formula; space group; system; theory; remark; result
orthorhombic Pb2Cd2S3Se; Pmm2, orthorhombic; -; PBEsol; -; "hole effective mass m_h* harmonically averaged over directions 0.754 m0; 50th-percentile optical transition energy 4.283 eV"
trigonal ScZrTaO6; P-31c, trigonal; -; TPSS; -; hole effective mass m_h* harmonically averaged over directions 1.130 m0
orthorhombic LaPS; Pnma, orthorhombic; +3% uniaxial strain along [100], other dimensions held; PBEsol; doubtful: the gap is so narrow that the bands may be inverted; hole effective mass m_h* harmonically averaged over directions 1.849 m0
orthorhombic silver metasilicate; P212121, orthorhombic; -; r2SCAN; -; hole effective mass m_h* harmonically averaged over directions 2.093 m0
InAlS3; P63/mmc; +2% biaxial strain in the (10-10) plane; PBEsol; doubtful; hole effective mass m_h* harmonically averaged over directions 0.807 m0
tetragonal Pb2MgSSe2; I4mm, tetragonal; -; PBEsol; doubtful; hole effective mass m_h* harmonically averaged over directions 0.536 m0
orthorhombic CH4N2Se; Pmc21, orthorhombic; +1.8% shear strain between [100] and [001]; r2SCAN+D3(BJ); -; "hole effective mass m_h* harmonically averaged over directions 1.121 m0; E_strained − E_unstrained 0.024 meV atom⁻¹; tangential stress 0.019 GPa"
triclinic CdGe2O5; P-1, triclinic; -; AK13; doubtful; hole effective mass m_h* harmonically averaged over directions 5.442 m0
orthorhombic carbon disulfide; Pbcn, orthorhombic; -; r2SCAN+D3(BJ); -; hole effective mass m_h* harmonically averaged over directions 1.198 m0
NaLiGaSbS4; P2/m; on the lattice of NaLiScSbS4; PBEsol; -; hole effective mass m_h* harmonically averaged over directions 0.543 m0
tetragonal carbon dioxide; P42/mnm, tetragonal; at 0.5 GPa; sX-LDA; doubtful; hole effective mass m_h* harmonically averaged over directions 2.784 m0
orthorhombic SrTaNO2; Pmc21, orthorhombic; +2% uniaxial strain along [010], other dimensions held; PBEsol; doubtful; hole effective mass m_h* harmonically averaged over directions 0.679 m0
LiAlSiS4; I-4; -; r2SCAN; doubtful; hole effective mass m_h* harmonically averaged over directions 1.580 m0
rhombohedral IGZO; R3m, rhombohedral; -; PBEsol; doubtful; hole effective mass m_h* harmonically averaged over directions 1.014 m0
Pb3ZrTi2O9; Cm; -; PBEsol; -; hole effective mass m_h* harmonically averaged over directions 0.526 m0
CsSrBi; P4/nmm; at 1 GPa; PBEsol+D3(BJ); -; hole effective mass m_h* harmonically averaged over directions 0.684 m0